- RuZn$_4$Cd$_2$ [I4/mmm, #139]: PET-OMat-S (machine-learned potential) volume 17 Å³/atom